Calculated properties

Hf4GaC2P (P-6m2) by r²SCAN => imaginary part of the interband dielectric function at 0.5 eV 13, imaginary part of the interband dielectric function at 0.75 eV 17, imaginary part of the interband dielectric function at 1 eV 15, imaginary part of the interband dielectric function at 1.25 eV 18, imaginary part of the interband dielectric function at 1.5 eV 22, imaginary part of the interband dielectric function at 2 eV 13
GaPt2Zr (Fm-3m) by r²SCAN => imaginary part of the interband dielectric function at 3 eV 8.4, imaginary part of the interband dielectric function at 5 eV 15
Al3C5Zr3 (P6_3/mmc) by r²SCAN => imaginary part of the interband dielectric function at 0.5 eV 0.00, imaginary part of the interband dielectric function at 0.75 eV 0.00, imaginary part of the interband dielectric function at 1 eV 0.11, imaginary part of the interband dielectric function at 1.25 eV 2.8, imaginary part of the interband dielectric function at 1.5 eV 19, imaginary part of the interband dielectric function at 2 eV 7.1
BaCu (R-3m) by r²SCAN+rVV10 => imaginary part of the interband dielectric function at 3 eV 6.0, imaginary part of the interband dielectric function at 5 eV 2.0
MoPt4Rh2 (C2/m) by r²SCAN => imaginary part of the interband dielectric function at 3 eV 18, imaginary part of the interband dielectric function at 5 eV 6.0
Ag17Ca2 (R-3m) by r²SCAN => imaginary part of the interband dielectric function at 3 eV 1.2, imaginary part of the interband dielectric function at 5 eV 4.2
AuPd2W (P4/mmm) by r²SCAN => imaginary part of the interband dielectric function at 3 eV 21, imaginary part of the interband dielectric function at 5 eV 8.2
InZn (Pm-3m) by r²SCAN => imaginary part of the interband dielectric function at 0.5 eV 198, imaginary part of the interband dielectric function at 0.75 eV 57, imaginary part of the interband dielectric function at 1 eV 20, imaginary part of the interband dielectric function at 1.25 eV 11, imaginary part of the interband dielectric function at 1.5 eV 7.5, imaginary part of the interband dielectric function at 2 eV 3.0
Sr2CaCu9 (R-3m) by r²SCAN => imaginary part of the interband dielectric function at 0.5 eV 102, imaginary part of the interband dielectric function at 0.75 eV 68, imaginary part of the interband dielectric function at 1 eV 38, imaginary part of the interband dielectric function at 1.25 eV 21, imaginary part of the interband dielectric function at 1.5 eV 19, imaginary part of the interband dielectric function at 2 eV 9.0
TiTaMoCo (F-43m) by r²SCAN => imaginary part of the interband dielectric function at 3 eV 26, imaginary part of the interband dielectric function at 5 eV 15
CaPt2Sn2 (P2_1/m) by r²SCAN => imaginary part of the interband dielectric function at 0.5 eV 60, imaginary part of the interband dielectric function at 0.75 eV 54, imaginary part of the interband dielectric function at 1 eV 38, imaginary part of the interband dielectric function at 1.25 eV 33, imaginary part of the interband dielectric function at 1.5 eV 28, imaginary part of the interband dielectric function at 2 eV 15
Al4Co3 (R-3m) by r²SCAN => imaginary part of the interband dielectric function at 3 eV 7.5, imaginary part of the interband dielectric function at 5 eV 11
Co4MgZr3 (R-3m) by r²SCAN => imaginary part of the interband dielectric function at 0.5 eV 53, imaginary part of the interband dielectric function at 0.75 eV 17, imaginary part of the interband dielectric function at 1 eV 13, imaginary part of the interband dielectric function at 1.25 eV 14, imaginary part of the interband dielectric function at 1.5 eV 16, imaginary part of the interband dielectric function at 2 eV 21
In3Y2Zr (P4/mmm) by r²SCAN => imaginary part of the interband dielectric function at 0.5 eV 44, imaginary part of the interband dielectric function at 0.75 eV 29, imaginary part of the interband dielectric function at 1 eV 22, imaginary part of the interband dielectric function at 1.25 eV 20, imaginary part of the interband dielectric function at 1.5 eV 16, imaginary part of the interband dielectric function at 2 eV 19
MoNi2Pt6 (C2/m) by r²SCAN => imaginary part of the interband dielectric function at 0.5 eV 164, imaginary part of the interband dielectric function at 0.75 eV 123, imaginary part of the interband dielectric function at 1 eV 89, imaginary part of the interband dielectric function at 1.25 eV 65, imaginary part of the interband dielectric function at 1.5 eV 55, imaginary part of the interband dielectric function at 2 eV 34
HfNi2Sc (Amm2) by r²SCAN => imaginary part of the interband dielectric function at 0.5 eV 73, imaginary part of the interband dielectric function at 0.75 eV 53, imaginary part of the interband dielectric function at 1 eV 35, imaginary part of the interband dielectric function at 1.25 eV 25, imaginary part of the interband dielectric function at 1.5 eV 22, imaginary part of the interband dielectric function at 2 eV 20
Ba12Ga3O4 (Im-3) by r²SCAN+rVV10 => imaginary part of the interband dielectric function at 0.5 eV 23, imaginary part of the interband dielectric function at 0.75 eV 31, imaginary part of the interband dielectric function at 1 eV 24, imaginary part of the interband dielectric function at 1.25 eV 18, imaginary part of the interband dielectric function at 1.5 eV 12, imaginary part of the interband dielectric function at 2 eV 8.8
MgPd4Zn (C2/m) by r²SCAN => imaginary part of the interband dielectric function at 3 eV 9.1, imaginary part of the interband dielectric function at 5 eV 5.5
La12Ni6Si (Im-3) by r²SCAN => imaginary part of the interband dielectric function at 3 eV 13, imaginary part of the interband dielectric function at 5 eV 5.8
CrFe4 (Fmmm) by r²SCAN => imaginary part of the interband dielectric function at 0.5 eV 60, imaginary part of the interband dielectric function at 0.75 eV 54, imaginary part of the interband dielectric function at 1 eV 42, imaginary part of the interband dielectric function at 1.25 eV 36, imaginary part of the interband dielectric function at 1.5 eV 29, imaginary part of the interband dielectric function at 2 eV 24
B4ScY (Immm) by r²SCAN => imaginary part of the interband dielectric function at 0.5 eV 2.8, imaginary part of the interband dielectric function at 0.75 eV 1.8, imaginary part of the interband dielectric function at 1 eV 1.7, imaginary part of the interband dielectric function at 1.25 eV 1.8, imaginary part of the interband dielectric function at 1.5 eV 4.6, imaginary part of the interband dielectric function at 2 eV 7.3
CdO6PdRh2 (Cmmm) by r²SCAN => imaginary part of the interband dielectric function at 0.5 eV 16, imaginary part of the interband dielectric function at 0.75 eV 13, imaginary part of the interband dielectric function at 1 eV 6.8, imaginary part of the interband dielectric function at 1.25 eV 4.3, imaginary part of the interband dielectric function at 1.5 eV 3.2, imaginary part of the interband dielectric function at 2 eV 3.0
Au9Mg2Zn (P4/mmm) by r²SCAN => imaginary part of the interband dielectric function at 0.5 eV 67, imaginary part of the interband dielectric function at 0.75 eV 24, imaginary part of the interband dielectric function at 1 eV 11, imaginary part of the interband dielectric function at 1.25 eV 6.3, imaginary part of the interband dielectric function at 1.5 eV 4.3, imaginary part of the interband dielectric function at 2 eV 5.8
LiLaPdGe2 (I-4m2) by r²SCAN => imaginary part of the interband dielectric function at 3 eV 11, imaginary part of the interband dielectric function at 5 eV 7.8
Ca3Pd7Ge4 (C2/m) by r²SCAN => imaginary part of the interband dielectric function at 0.5 eV 89, imaginary part of the interband dielectric function at 0.75 eV 54, imaginary part of the interband dielectric function at 1 eV 35, imaginary part of the interband dielectric function at 1.25 eV 28, imaginary part of the interband dielectric function at 1.5 eV 23, imaginary part of the interband dielectric function at 2 eV 15
As2HfSc2 (P4/mbm) by r²SCAN => imaginary part of the interband dielectric function at 3 eV 13, imaginary part of the interband dielectric function at 5 eV 9.9
AuGaNbTi (Pmmm) by r²SCAN => imaginary part of the interband dielectric function at 3 eV 13, imaginary part of the interband dielectric function at 5 eV 11
B2La3N4 (Immm) by r²SCAN => imaginary part of the interband dielectric function at 0.5 eV 12, imaginary part of the interband dielectric function at 0.75 eV 5.0, imaginary part of the interband dielectric function at 1 eV 5.3, imaginary part of the interband dielectric function at 1.25 eV 3.0, imaginary part of the interband dielectric function at 1.5 eV 2.4, imaginary part of the interband dielectric function at 2 eV 3.1
CsN4Na (I4_1/amd) by r²SCAN => imaginary part of the interband dielectric function at 0.5 eV 23, imaginary part of the interband dielectric function at 0.75 eV 13, imaginary part of the interband dielectric function at 1 eV 4.1, imaginary part of the interband dielectric function at 1.25 eV 1.3, imaginary part of the interband dielectric function at 1.5 eV 0.29, imaginary part of the interband dielectric function at 2 eV 0.06
CuPt2Sn (Pmmn) by r²SCAN => imaginary part of the interband dielectric function at 3 eV 10, imaginary part of the interband dielectric function at 5 eV 7.3
AuRhSr2 (Amm2) by r²SCAN => imaginary part of the interband dielectric function at 3 eV 9.8, imaginary part of the interband dielectric function at 5 eV 3.5
YTi4Ir5 (P4/mmm) by r²SCAN => imaginary part of the interband dielectric function at 3 eV 23, imaginary part of the interband dielectric function at 5 eV 14